Calculated properties

formula  space group  theory  volume per atom [Å³/atom]
Li<sub>3</sub>Na<sub>3</sub>H<sub>4</sub>At<sub>2</sub>  C222, No. 21  DFT-r2SCAN  17.8
In4C2SSe  I-4  HSE12s  21.2
Cd<sub>3</sub>PbS<sub>4</sub>  Cm, No. 8  DFT-HSE06  26.5
Nb<sub>6</sub>CN<sub>2</sub>  P312, No. 149  vdW-DF3-opt2  13.5
InCu<sub>5</sub>Ge  P4/mmm, No. 123  DFT-r2SCAN  14.2
Zn<sub>3</sub>HgCdS<sub>3</sub>Te<sub>2</sub>  Cm, No. 8  PET-OMat-S (machine-learned potential)  26.0
Cu<sub>3</sub>Ni<sub>2</sub>Sr  P6/mmm, No. 191  LAK  15.8
Al<sub>2</sub>Cu<sub>2</sub>SO<sub>3</sub>  Cm, No. 8  DFT-r2SCAN  11.2
Bi<sub>3</sub>Ba<sub>6</sub>IBr<sub>2</sub>  C2/m, No. 12  DFT-PBEsol  42.5
SrMg3Ga  Cmcm  HSE12s  27.1
Ti4AuZnC2  P-6m2  MS2  13.6
FeCa<sub>2</sub>O<sub>3</sub>  P-3m1, No. 164  PBEsol0  12.0